Task: estimate the HSE06 result for interstitial Pt in wurtzite GaN [P63mc] (charge +1, spin 1/2, about C1 symmetry, nucleus: Ga with 4 N at 1.90 to 1.95 Å, 3.6 Å from the atom with the most spin) (remark: the isotropic part lacks core polarization).
Answer: isotropic hf interaction constant a of ⁶⁹Ga -30.1 MHz and dipolar hyperfine coupling T(⁶⁹Ga) (A∥ = A_iso + 2T) 1.55 MHz